compound, symmetry, functional, remark, electron effective mass [m_0]
CdZnIn4O8, F-43m, LDA, -, 0.17
BeCN₂, "I4̄m2, no. 119", r2SCAN, -, 0.74
At₂Zn, "I4̄2d, no. 122", rev-vdW-DF2, -, 0.18
AsK₂NbO₆, "Fm3̄m, no. 225", mBJ, -, 0.35
As₂LuO₈Sc, "I4̄, no. 82", optB88-vdW, doubtful, 0.93
O₈TaTi₂Y, "I4̄m2, no. 119", PBEsol, -, 1.04
Br₂CaCl₄SbTl, "C2, no. 5", MVS, doubtful, 1.21
SrCdOSe, P63mc, AM05, -, 0.18
I₂Se₂Ti, "C2/m, no. 12", r2SCAN+D3(BJ), -, 1.29
Si2SeS3, C2, PBEsol, -, 0.48
Al₂MgSe₄, "P4̄2m, no. 111", PBEsol, -, 0.21
AgBeO₄V, "I4̄, no. 82", PBEsol, -, 1.80
AgCuGeS₄Zn, "I4̄, no. 82", r2SCAN, -, 0.16
NaS₂Sc, "P3̄m1, no. 164", r2SCAN, -, 0.95
Fr2TlInI3Br, Pm, PBEsol, -, 0.40
As₃Bi₂P₃S₁₂, "Pm, no. 6", r2SCAN+D3(BJ), -, 0.33